DFT results

## decomposition of surface-bound CH2CHC(CCH)CHC to surface-bound CHCHC(CCH)CHC and hydrogen adatom on Ru(10-15)
r2SCAN+rVV10//rev-vdW-DF2 results
remark: not checked against measurements
reaction energy for separately adsorbed reactants and products: -0.07 eV